Compound  Symmetry  Functional  ε∞ (r2SCAN)
ScCu2YS4  P2/m  r2SCAN  7.99
B4ON3F  Pnma  r2SCAN  3.10